Calculated properties

At the r²SCAN+rVV10 level, polar orthorhombic (Pca21) HfO2 with Al on 6.25% of the cation sites and compensating vacancies on 1.56% of the O sites (coherently strained (001) film, -3% biaxial, disorder represented by one Hf30Al2O63 quasirandom cell, single ferroelectric domain, 1-axis long, 3-axis parallel to the fluorite-referenced polarization) (remark: not checked against measurements) shows a piezoelectric constant d33,f of a clamped film (along its normal) of -0.20 pm/V.
At the DFT-LDA level, polar orthorhombic (Pca21) Hf0.5Zr0.5O2 with Y on 6.25% of the cation sites and compensating vacancies on 1.56% of the O sites (coherently strained (001) film, 0% biaxial, disorder represented by one Hf15Zr15Y2O63 quasirandom cell, single ferroelectric domain, 1-axis long, 3-axis parallel to the fluorite-referenced polarization) (remark: not checked against measurements) shows a piezoelectric constant d33,f of a clamped film (along its normal) of -4.02 pm/V.
At the DFT (PBEsol) level, wurtzite GaN with 50% Sc on the cation sublattice ((0001) film, εxx = εyy = -1%, single SQS cell (Ga24Sc24N48), single ferroelectric domain) (remark: the same calculation in r2SCAN+rVV10 missed its lab check) shows a piezoelectric constant d33,f of a clamped film (along its normal) of 13.44 pm/V.
At the DFT (PBEsol) level, wurtzite GaN with 33.3% Sc on the cation sublattice ((0001) film, εxx = εyy = +1%, single SQS cell (Ga32Sc16N48), single ferroelectric domain) (remark: the same calculation in r2SCAN+rVV10 missed its lab check) shows a piezoelectric constant d33,f of a clamped film (along its normal) of 10.45 pm/V.
According to r²SCAN+rVV10, cerium-doped ZrO2 in the polar Pca2_1 phase, Ce on 12.5% of cation sites (coherently strained (111) film, 0% biaxial, disorder represented by one Zr28Ce4O64 quasirandom cell, single ferroelectric domain, 1-axis long, 3-axis parallel to the fluorite-referenced polarization) (remark: not checked against measurements) has a piezoelectric constant d33,f of a clamped film (along its normal) of -2.63 pm/V.
At the r2SCAN meta-GGA level, ZrO2 (polar orthorhombic, No. 29) doped with Y and Mo on 12.5% and 6.25% of the cation sites respectively (σ = 0, Zr26Y4Mo2O64 SQS (one configuration), monodomain, direction 1 = longest axis, direction 3 = +P defined from the fluorite structure) (remark: not checked against measurements) shows a piezoelectric constant d33,f of a clamped film (along c) of -5.80 pm/V.
According to DFT-LDA, polar orthorhombic (Pca21) HfO2 with Gd on 6.25% of the cation sites and compensating vacancies on 1.56% of the O sites ((001) film at 0% biaxial strain, one quasi-random Hf30Gd2O63 cell, single domain, axis 1 the long one and 3 along the polarization as counted from fluorite) (remark: not checked against measurements) has a piezoelectric constant d33,f of a clamped film (along its normal) of -3.85 pm/V.
At the r2SCAN meta-GGA level, wurtzite ZnO with 25% Be on the cation sublattice ((0001) film, εxx = εyy = -3%, single SQS cell (Zn36Be12O48), single ferroelectric domain) (remark: the same calculation in r2SCAN+rVV10 missed its lab check; functionals disagree widely) shows a piezoelectric constant d33,f of a clamped film (along its normal) of 1.70 pm/V.
According to DFT-LDA, polar orthorhombic (Pca21) HfO2 with Ca on 3.12% of the cation sites and compensating vacancies on 1.56% of the O sites (coherently strained (001) film, +2% biaxial, disorder represented by one Hf31CaO63 quasirandom cell, single ferroelectric domain, 1-axis long, 3-axis parallel to the fluorite-referenced polarization) (remark: not checked against measurements) has a piezoelectric constant d33,f of a clamped film (along its normal) of -5.35 pm/V.
According to DFT-LDA, wurtzite AlN with 16.7% Sc on the cation sublattice ((0001) film, εxx = εyy = +1%, single SQS cell (Al40Sc8N48), single ferroelectric domain) (remark: not checked against measurements) has a piezoelectric constant d33,f of a clamped film (along its normal) of 10.45 pm/V.
At the r2SCAN meta-GGA level, wurtzite AlN with 8.33% Lu on the cation sublattice ((0001) film, εxx = εyy = -2%, single SQS cell (Al44Lu4N48), single ferroelectric domain) (remark: the same calculation in r2SCAN+rVV10 missed its lab check) shows a piezoelectric constant d33,f of a clamped film (along its normal) of 3.25 pm/V.
According to r²SCAN+rVV10, wurtzite GaN with Y on 33.3% of the cation sites ((0001) film at -1% biaxial strain, one quasi-random Ga32Y16N48 cell, single domain) (remark: this method missed its lab check) has a piezoelectric constant d33,f of a clamped film (along its normal) of 7.17 pm/V.
According to DFT-LDA, wurtzite-type AlN with calcium substituted on 8.33% and titanium on 8.33% of the cation sites ((0001) film, εxx = εyy = 0%, single SQS cell (Al40Ca4Ti4N48), single ferroelectric domain) (remark: the same calculation in r2SCAN+rVV10 missed its lab check) has a piezoelectric constant d33,f of a clamped film (along its normal) of 6.59 pm/V.
According to r2SCAN meta-GGA, Hf0.5Zr0.5O2 (polar orthorhombic, No. 29) doped with La and Ta on 6.25% and 6.25% of the cation sites respectively (coherently strained (001) film, 0% biaxial, disorder represented by one Hf14Zr14La2Ta2O64 quasirandom cell, single ferroelectric domain, 1-axis long, 3-axis parallel to the fluorite-referenced polarization) (remark: not checked against measurements) has a piezoelectric constant d33,f of a clamped film (along its normal) of -4.30 pm/V.
According to r2SCAN meta-GGA, wurtzite-type AlN with zinc substituted on 16.7% and titanium on 16.7% of the cation sites ((0001) film, εxx = εyy = +3%, single SQS cell (Al32Zn8Ti8N48), single ferroelectric domain) (remark: the same calculation in r2SCAN+rVV10 missed its lab check) has a piezoelectric constant d33,f of a clamped film (along its normal) of 11.68 pm/V.
At the DFT-LDA level, ZrO2 (polar orthorhombic, Pca2_1) co-doped with Y on 6.25% and Ti on 3.12% of cation sites, with charge-compensating vacancies on 1.56% of the O sublattice (σ = 0, Zr29Y2TiO63 SQS (one configuration), monodomain, direction 1 = longest axis, direction 3 = +P defined from the fluorite structure) (remark: not checked against measurements; functionals disagree widely) shows a piezoelectric constant d33,f of a clamped film (along c) of -4.02 pm/V.